LC-ωPBE-D3(BJ)/SMD//B3LYP-D4 with no outer waters predicts that the aqueous equilibrium [TaO(OH)3(H2O)2] + H3PO4 ⇌ [Ta(HPO4)(OH)3(H2O)2] + H2O (ligand, in any protonation state: phosphate) (remark: not checked against measurements, and ωB97M-V/SMD's mean absolute error on binding constants is 8.1 log units) has a decimal logarithm of the equilibrium constant K at 25 °C of 9.2.